Calculated properties

Formula & Space group & System & Theory & Remark & Result \\
\hline
antipolar orthorhombic (Pbca) Hf0.5Zr0.5O2 with Ba on 3.12% of the cation sites and Ta on 6.25% of the cation sites & - & stress-free, one quasi-random Zr15Hf14Ta2BaO64 cell & r²SCAN+rVV10 & - & volume per cation site 33.58 Å³ \\
GaN & - & complex of a P-for-N substitution and a Ga vacancy defect, total spin moment of 0 μB in the -1 charge state and 1 μB in the -2 charge state & HISS + one-dimensional multiphonon theory with HSE06 coupling & the same atoms are lower as another defect; a lower electronic state was found; such values missed their lab check badly, and real capture can be far faster & direct multiphonon capture cross-section at 300 K (electron capture at charge -1) 2.9e-18 cm² \\
monoclinic HfO$_{2}$ & - & complex of a Mg-for-Hf substitution and a Nb-for-Hf substitution, charge 0, spin 1/2, about C1 symmetry, nucleus: Mg with 6 O at 2.10 to 2.23 Å, part of the defect, 2.17 Å from the atom with the most spin & PBEsol on HSE06 geometries & this charge is never the stable one; the isotropic part lacks core polarization & isotropic ²⁵Mg hyperfine coupling a 2.03 MHz; axial ²⁵Mg hyperfine coupling b (A∥ = a + 2b) -0.18 MHz \\
the gas-phase ligand exchange Hf(N(CH3)2)3Cp + AlCl3 → Hf(N(CH3)2)3Cl + AlCpCl2 & - & - & ωB97X-D3(BJ) & - & Hf-C distance (reacting bond in the first reactant) 2.51 Å; Hf-C Mayer bond order (reacting bond in the first reactant) 1.60; Hirshfeld charge on the Hf in the first reactant 0.63 e; Al-Cl distance (reacting bond in the second reactant) 2.07 Å; Al-Cl Mayer bond order (reacting bond in the second reactant) 1.27; Hirshfeld charge on the Al in the second reactant 0.54 e \\
cubic diamond (C) & - & complex of an O substitutional and a S substitutional, Cs geometry, charge q = +1 & DFT-r2SCAN & - & mean distance from O to 2 C neighbours (for the defect's O) 1.392 Å; mean distance from S to 3 C neighbours (for the defect's S) 1.690 Å; net spin moment 1 μB \\
Ta substituting for Sc at the Σ3 (112)[1-10] symmetric tilt grain boundary in L12 Al3Sc & - & one solute atom per 1.64 nm² & DFT-PBEsol & not checked against measurements; the cut leaves faces that lie above the crystal's plain ones & Rice-Wang change in the work of separation per solute atom (negative if embrittling) (solute left where the cleavage finds it) 1.07 eV \\
Ga-Zn-O in the amorphous phase (Ga:Zn at. ratio 5:1) & - & mean spectrum of 8 random O atoms, quenched structure 5, no defects, broadening of 1 eV, energy axis shifted so the ZnO peak matches experiment & LAK with a full core hole on r²SCAN geometries & not checked against measurements; a learned potential made the glass & peak cross-section of the O K-edge absorption (the only peak) 1.05 Mb \\
amorphous 1:2:1 indium-gallium-zinc oxide & - & O atom (bonded to 2 In, 1 Ga and 1 Zn; 2.60 Å from the defect) at an O vacancy holding two H (charge +2; as one H on metal and a hydroxyl; the missing O was bonded to 2 Ga and 1 Zn; nearest metals Ga at 1.7 Å, Zn at 2.1 Å, Ga at 2.9 Å, Ga at 3.1 Å and Zn at 3.3 Å) & DFT-r2SCAN & such values missed their lab check; a learned potential made the glass; includes a lasting rearrangement of the glass & quadrupole coupling C_Q of ¹⁷O 3.59 MHz; field-gradient asymmetry η 0.13 \\
F-43m GaAs containing 6.9×10²⁰ cm⁻³ of Al_Ga defects (3.12% of Ga sites) & - & regularly spaced neutral dopants, constrained to the pristine r2SCAN cell, no SO coupling & TASK on r²SCAN geometries & not checked against measurements & band velocity relative to the undoped band's (corrected for the array's band folding, conduction band, at the level that one electron per dopant would reach) 0.99; spectral weight kept by the unfolded band (conduction band, at the level that one electron per dopant would reach) 98 %; share of the band on Al (conduction band, at the level that one electron per dopant would reach) 0.6 %; share of the band on the replaced atom before doping (conduction band, at the level that one electron per dopant would reach) 1.9 % \\
cubic ZnS (F-43m) with Cl on 1.56% of the S sites (4.0×10²⁰ cm⁻³) & - & periodic array of neutral dopants, at the undoped r2SCAN lattice, no spin-orbit coupling & LAK on r²SCAN geometries & not checked against measurements & calculated band gap of the undoped host 3.191 eV \\
ZrO$_{2}$:Eu (Pca2₁, 6.25% cation-site substitution, 1.56% of O sites vacant for charge balance) & - & mechanically free, single Zr$_{30}$Eu$_{2}$O$_{63}$ SQS, monodomain, long axis as 1, polarization as 3, sign of P taken from the fluorite reference & DFT (LDA) & not checked against measurements & piezoelectric constant e33 -1.14 C/m²; piezoelectric constant e31 1.05 C/m²; piezoelectric constant e32 -1.54 C/m²; piezoelectric constant e15 0.12 C/m²; piezoelectric constant e24 1.00 C/m² \\
reaction MoH2Cp2* → MoH2(Cp)* + (Cp)* on Mo(111) & - & - & harmonic transition-state theory on rev-vdW-DF2 & this method missed its lab check on barriers; an adsorbate's ring lies on the surface, and has nearly left its metal; the barrier may be far too high, as the path may not begin at the reactant's lowest pose; it probably has a faster way to split; no saddle, as the path falls straight to the products & log10 of the forward rate constant in s⁻¹ (200 °C) -1.0; log10 of the forward rate constant in s⁻¹ (300 °C) 1.6; log10 of the forward rate constant in s⁻¹ (400 °C) 3.4 \\
SiH$_{2}$(GeH$_{3}$)-GeH$_{3}$ + HO$_{2}$⁻ reaction in aqueous solution (Si–Ge bond oxidation, SiGe cluster model) & - & 2 extra explicit H2O, [etchant] = 1 M, multistep oxidation pathway & ωB97M-V/SMD//B3LYP-D4 & this method missed its lab check; ωB97M-V's barriers for Ge and SiGe are far above those from measured etch rates & Gibbs energy barrier at 25 °C (largest rise from the reactants or any minimum reached first) 54.0 kJ/mol; log10 of the Eyring rate per bond in s⁻¹ (25 °C, 1 mol/L of etchant) 3.3; log10 of the second-order Eyring rate constant per bond in L mol⁻¹ s⁻¹ (25 °C, dilute limit) 3.3 \\
diamond cubic Si & Fd-3m & Te on Si's site next to interstitial C, net spin 0 μB at charge +2 and 1 μB at charge +1 & HISS & - & mass-weighted displacement ΔQ between the charge states (+2/+1) 5.97 amu^½ Å; largest displacement of an atom between the charge states (+2/+1) 0.59 Å \\
interstitial H near the interface of HfO$_{2}$/SiO$_{2}$ on Si(110) & - & d = 3.4 Å into Si from interface 1, upper SiO$_{2}$/Si(110) face, 2-fold Si coordination for q = +1, 1-fold for q = -1 & DFT-HSE06 & one site in one model; its depth differs with its charge; this method missed its lab check & effective correlation energy U (charge 0) -0.07 eV \\
rutile TiO2 with 2 Al for Ti and 1 O vacancy in 8 formula units & - & lowest arrangement found, (101) film clamped to the lattice of IrO2, space group P1 & DFT-PBEsol & not checked against measurements; the film keeps a shear from its dopants' order & strain imposed on the film's plane through the basal lattice constant (positive if tensile) -1.66 %; strain imposed on the film's plane through lattice constant c (positive if tensile) 7.02 % \\
AlCTi$_{2}$ & P6$_{3}$/mmc & W interstitial defect & optB86b-vdW on r²SCAN geometries & not checked against measurements; a lower, disordered structure isn't counted; it pushes an atom of Ti off its site & solution energy (against bulk W) 2.57 eV \\
the gas-phase ion-pair formation e⁻ + Sn(iPr)(NMe2)3 → Sn(iPr)(NMe2)2⁻ + NMe2⁺ (rearranged) + e⁻ & - & - & B2GP-PLYP-D3(BJ)//ωB97X-D3(BJ) & not checked against measurements & thermochemical threshold energy at 0 K 6.30 eV \\
HfO$_{2}$:Nd (Pca2₁, 6.25% cation-site substitution, 1.56% of O sites vacant for charge balance) & - & film constrained in plane to the (001) net of the polar phase, biaxially strained by 0%, own lowest-energy orientation, alloy modeled by one Hf$_{30}$Nd$_{2}$O$_{63}$ SQS & HSE06 on r²SCAN+rVV10 geometries & not checked against measurements; 4f levels left out & highest filled level relative to the polar Pca21 film's (aligned at the anions) 0.00 eV; lowest empty level relative to the polar Pca21 film's (aligned at the anions) 0.00 eV \\
clean Pt(111) single-crystal surface & - & ordered monolayer of the phosphonic acid C6H2F5O3P (R-PO(OH)2 → RPO3H* + ½ H2, R = pentafluorophenyl), 2-molecule cell, 3.75 molecules/nm² & r²SCAN+rVV10 on rev-vdW-DF2 geometries & not checked against measurements & work function of the uncoated surface 5.84 eV \\
gaseous IrH(SiH3)2(CO)3 & - & - & ωB97X-D3(BJ) & - & dipole moment 2.49 D \\
amorphous 5:1:6 indium-gallium-zinc oxide & - & Zn atom (with a share of the trapped electrons; neighbours O at 1.92, 2.03 and 2.11 Å; nearest metal In at 2.56 Å; 1.76 Å from the defect) at an O vacancy with one H 3.7 Å away (charge -1; as H on metal; the missing O was bonded to 2 In and 2 Zn; the metals nearest to the vacant site are Zn at 1.8 Å, In at 2.0 Å, Zn at 2.3 Å, In at 2.7 Å and In at 3.4 Å) & HSE06 ΔSCF on r²SCAN geometries & not checked against measurements; a learned potential made the glass; it may ionize in a larger cell; metals trap two of the electrons, and in HSE06 such forms are almost never as stable as charge +1; without the cell's charged background, about 0.2 eV higher per unit of positive charge & core-level Zn 2p binding-energy shift (relative to its element's mean in the defect-free film) -0.28 eV \\
amorphous In-Zn oxide (In:Zn = 1:1) & - & In atom (bonded to 5 O; to 6 O without the defect; 3.18 Å from the defect) at an O vacancy holding two H (charge +2; as one H on metal and a hydroxyl; the missing O was bonded to 3 In and 1 Zn; nearest metals Zn at 1.8 Å, In at 2.2 Å, In at 2.3 Å, In at 2.8 Å and In at 3.0 Å) & DFT-r2SCAN & such values missed their lab check, which had only other elements; a learned potential made the glass & quadrupole coupling C_Q of ¹¹⁵In 173 MHz; field-gradient asymmetry η 0.83 \\
CuPd & Pm$\bar{3}$m & under uniaxial tension along [111], all other stress components relaxed & DFT-r2SCAN & past the first instability in r2SCAN & transverse strain (along [1-10], at 10% tensile strain) -2.5 %; transverse strain (along [1-10], at 12.5% tensile strain) -3.1 %; transverse strain (along [1-10], at 15% tensile strain) -3.6 %; transverse strain (along [1-10], at 17.5% tensile strain) -4.2 %; transverse strain (along [1-10], at 20% tensile strain) -4.8 %; transverse strain (along [1-10], at 22.5% tensile strain) -5.4 % \\
amorphous In-Ga oxide (In:Ga = 2:1) & - & O atom (bonded to 2 In and 1 Ga; 2.99 Å from the defect) at interstitial H (charge -1; as a hydroxyl; nearest metals Ga at 2.6 Å, In at 2.7 Å, In at 2.7 Å, In at 2.8 Å and Ga at 3.0 Å) & LAK on r²SCAN geometries & such values missed their lab check; a learned potential made the glass; it may ionize in a larger cell; metals trap two of the electrons, and in HSE06 such forms are almost never as stable as charge +1 & quadrupole coupling C_Q of ¹⁷O 2.96 MHz \\
Al$_{5}$O$_{12}$Y$_{3}$ garnet & - & Ba-for-Y substitution & r²SCAN with HSE06 band edges + a polaron self-interaction correction & such peaks were too low in GaN; this method missed its lab check on levels & emission peak if radiative (electron capture at charge 0) 3.67 eV \\
abstraction reaction AlH(CH$_{3}$)$_{2}$ + Br → AlH(CH$_{2}$)(CH$_{3}$) + HBr in the gas phase & - & - & transition-state theory with Eckart tunneling on CCSD(T)//ωB97X-D3(BJ) & this method's rates of abstraction were about tenfold off measurements; the pair may be trapped as a complex; its basis overbinds saddles with such heavy atoms, so the barrier is probably too low & log10 of the rate constant in cm³ molecule⁻¹ s⁻¹ (100 °C, high-pressure limit) -15.5; log10 of the rate constant in cm³ molecule⁻¹ s⁻¹ (200 °C, high-pressure limit) -14.5; log10 of the rate constant in cm³ molecule⁻¹ s⁻¹ (300 °C, high-pressure limit) -13.8; log10 of the rate constant in cm³ molecule⁻¹ s⁻¹ (400 °C, high-pressure limit) -13.2 \\
reconstructed β-Ga$_{2}$O$_{3}$(010) without any termination & - & recoil ejection of Ga from the surface, Ga atom 0.29 Å below the topmost atom, with 4 Ga-O bonds to the surface, recoil along the outward surface normal, 1.37 nm² cell, 0 K & RPBE on r²SCAN geometries & not checked against measurements & frozen-atom removal energy (to take neutral Ga far away with every atom frozen) 9.94 eV \\
amorphous 3:1:1 indium-gallium-zinc oxide & - & O atom (bonded to 3 In and 1 Zn; 3.05 Å from the defect) at an O vacancy holding two H (charge +2; as one H on metal and a hydroxyl; the missing O was bonded to 1 In and 2 Ga; nearest metals Ga at 1.9 Å, Ga at 2.2 Å, In at 2.8 Å, In at 3.4 Å and In at 3.5 Å) & HSE06 on r²SCAN geometries & such values missed their lab check; a learned potential made the glass & quadrupole coupling C_Q of ¹⁷O 3.94 MHz \\
bcc W Σ5 (210)[001] symmetrical tilt grain boundary with F impurity & - & 0.90 nm² per solute atom & RPBE & only its sign in r2SCAN was checked against measurements & Rice-Wang change in the work of separation per solute atom (negative if embrittling) (solute at its most stable site on either fracture surface) -4.05 eV \\
heavily Cd-doped Si$_{3}$Ge (P-4m2) with 2.08% substitution on the Si sublattice (7.5×10²⁰ cm⁻³) & - & ordered alloy host, neutral dopants in a periodic supercell, site with 2 Si and 2 Ge neighbors, lattice fixed at undoped r2SCAN values, C$_{2v}$ site, without spin-orbit coupling & HSE06 on r²SCAN geometries & this method missed its lab check; another form is close in energy, and other methods may prefer it & calculated change in the band gap on doping (between the host-like band edges) -0.337 eV \\
breakdown of RhH(CO)$_{4}$* into RhH(CO)$_{3}$* and CO* on an Rh(111) surface carrying a preadsorbed O layer of 7.9 atoms per nm² & - & A = 1.01 nm² & harmonic transition-state theory on RPBE//rev-vdW-DF2 & a ligand is bound by another atom than usual; the layer rearranges into a higher form than its reference, and a lower one may exist; an adsorbed state may be short-lived; it may split as it lands; the search may have missed a lower arrangement of the layer; no saddle, and the path may rise further; may be too fast, as any rise to the separated fragments isn't counted; the reactant is unbound in this method, so this means little & log10 of the forward rate constant in s⁻¹ (200 °C) 12.3; log10 of the forward rate constant in s⁻¹ (300 °C) 12.5; log10 of the forward rate constant in s⁻¹ (400 °C) 12.6 \\